First-principles data

| formula | system | method | remark | result |
|---|---|---|---|---|
| formation of [Sb(H₂PO₄)(OH)₅]⁻ and H₂O from [Sb(OH)₆]⁻ and H₃PO₄ in aqueous media | ligand, in any protonation state: phosphate | ωB97M-V/SMD//B3LYP-D4 with no outer waters | not checked against measurements, and ωB97M-V/SMD's mean absolute error on binding constants is 9.3 log units | log K at 25 °C 7.7; standard Gibbs free energy of reaction at 25 °C -43.8 kJ mol⁻¹ |
| [Hf(OH)₂(H₂O)₆]²⁺ + C₆H₆O₃ = [Hf(C₆H₅O₃)(OH)(H₂O)₄]²⁺ + 3 H₂O (aqueous) | ligand, in any protonation state: maltolate | PBE0-D3(BJ)/SMD//B3LYP-D4 with no outer waters | not checked against measurements, and ωB97M-V/SMD's mean absolute error on binding constants is 9.3 log units | log K at 25 °C 13.2 |